First-principles data

(10-10) Mo3 Nb4 Ru2 surface (space group P-3m1, No. 164), film 7.7 angstroms in thickness; PBEsol; calculated band gap: 0.00 eV
Br1 Cl1 H4 La2 (space group P2/m, No. 10); HSE06+D3; calculated band gap: 3.18 eV
Ca2 N1 Sb1 Zn1 (space group P2<sub>1</sub>/m, No. 11); HSEsol; calculated band gap: 0.78 eV
Al2 B3 Ga2 In1 P8 (space group P2, No. 3); DD-RSH-CAM; calculated band gap: 1.34 eV
Al1 N1 Ni1 O1 (space group P4/nmm, No. 129); HSE06; calculated band gap: 0.00 eV
(100) Ca1 Cu1 Mg1 surface (space group P4/nmm, No. 129), film 8.5 angstroms in thickness; SG4; calculated band gap: 0.00 eV
Hg1 O3 Si1 (space group R-3c, No. 167); HSE06; calculated band gap: 2.79 eV
Hf3 O8 Sn1 (space group P2, No. 3); r2SCAN; calculated band gap: 4.39 eV
Nb1 Pt12 Ta3 (space group Fmm2, No. 42); HSE06; calculated band gap: 0.00 eV
CaScInO4 (space group Cmc21); evGW@r²SCAN; calculated band gap: 5.77 eV
Ni1 Se6 V2 (space group C2/m, No. 12); HSE06+D3(BJ); calculated band gap: 0.00 eV
Cs1 F1 Sr1 Te1 (space group P4/nmm, No. 129); SCAN0; calculated band gap: 2.50 eV